First-principles data

PBEsol on HSE06 geometries predicts that a W interstitial defect in wurtzite GaN (charge +2, spin 1, about Cs symmetry, nucleus: Ga with 4 N at 1.90 to 2.00 Å, 2.84 Å from the atom with the most spin, mean of 2 alike) has a ⁶⁹Ga nuclear quadrupole coupling eQV_zz/h of -22.9 MHz and a spin density integrated over the atom's Voronoi cell of 0.021 electrons.
DD-PBE0 on HSE06 geometries gives Be on Ga's site next to Li on Ga's site in β-Ga2O3 in C2/m (charge 0, spin 1/2, on the Ga site with 4 O at a mean 1.84 Å and the Ga site with 4 O at a mean 1.84 Å, about C1 symmetry, nucleus: Ga with 6 O at 1.94 to 2.09 Å, 3.23 Å from the atom with the most spin) a ⁶⁹Ga nuclear quadrupole coupling eQV_zz/h of -20.4 MHz and a spin density integrated over the atom's Voronoi cell of -0.003 electrons.